Calculated properties

compound & symmetry & case & method & remark & surface energy [J/m²] \\
\hline
Hf2NiP & P21/m & (010) surface, 5.3 Å film & HSE06 & doubtful: it includes the strain energy of another functional's geometry & 2.35 \\
CoNiAs & P-62m & (10-10) surface, 20.8 Å film & SG4 & doubtful: it includes the strain energy of another functional's geometry & 1.75 \\